Simulation summary

Compound	Case	Theory	Remark	log10 k_fwd (s⁻¹ per site, unit coverages) at 200 °C	log10 k_fwd (s⁻¹ per site, unit coverages) at 300 °C	log10 k_fwd (s⁻¹ per site, unit coverages) at 400 °C
reaction IrF6* + B* → IrF5* + BF* on Ir(211) precovered with 3.7 B per nm²	1.09 nm² cell	harmonic transition-state theory on rev-vdW-DF2	this method missed its lab check on clean surfaces' barriers; the barrier may be too high, as the path starts above the reactants' lowest state; may be too fast, as any rise to the separated fragments isn't counted	5.7	6.9	7.8